protonolysis reaction TiCl₄(g) + CH₃SH(g) → Ti(CH₃S)Cl₃(g) + HCl(g) by ωB97X-D3(BJ) → length of the new titanium–sulfur bond in the first reaction product 2.21 Å, BO_Mayer(Ti–S) of the new bond in product 1 1.32, Hirshfeld partial charge on the Ti atom of the first product 0.37 e, distance between the newly bonded H and Cl atoms in the second product 1.28 Å, Mayer bond order between the newly bonded H and Cl atoms in the second product 0.99